Simulation summary

Ti5N4 in P-1 by DFT (r2SCAN) → atomic volume 10.5 Å3/atom